Computed values

Compound; Case; Functional; Remark; Bader charge of Pt (ground state) [e]; Bader charge of Pt (with the core hole, counting its charge) [e]
adsorbate-free Pt(111); "surface Pt atom (bonded to 9 Pt, and to C of the adsorbate; 0.2 Å above the adsorbate-free surface's top heavy atom; one of 2 alike) beside reacted GaEt3 (split into C2H5Ga (on Pt) and 2 × C2H5 (on Pt)), coverage 0.94 per nm²"; r2SCAN on r2SCAN+rVV10 geometries; other products may be lower; 0.06; 0.09